Simulation summary

V_O–F complex near the a-Al2O3/a-In3GaZn2O8 interface, in the amorphous In3GaZn2O8, 6.7 Å away from interface 2
functional: HISS
remark: one site in one model; the defect moves or rebonds away from this site; a lower structure may be missing; includes a wider rearrangement of the stack; its depth differs with its charge; not checked against measurements
passivation reaction energy (negative if exothermic) exchanging atoms with F2 molecules (Fermi level at mid-gap of amorphous In3GaZn2O8): -2.35 eV
passivation reaction energy (negative if exothermic) from HF, releasing 1/2 H2 (Fermi level at mid-gap of amorphous In3GaZn2O8): 0.69 eV

regular Si-Si bond with added F near the interface of SiO2 on Si0.5Ge0.5(001) strained to Si, at a depth of 1.6 Å in the Si0.5Ge0.5 from interface 1
functional: DFT-r2SCAN
remark: one site in one model; its depth differs with its charge; not checked against measurements
passivation reaction energy (negative if exothermic) exchanging atoms with F2 molecules (Fermi level at mid-gap of Si0.5Ge0.5): -3.14 eV
passivation reaction energy (negative if exothermic) from HF, releasing 1/2 H2 (Fermi level at mid-gap of Si0.5Ge0.5): -0.32 eV